Task: estimate the DFT (PBE) result for GeSi2 [Cm] (-0.8% uniaxial strain along [010]).
Answer: volume 23.1 Å³ per atom

Q: What does DFT (PBEsol) give for Zr4Al2CN [P-3m1] (-1.5% uniaxial strain along [11-20])?
A: The volume is 16.4 Å³ per atom.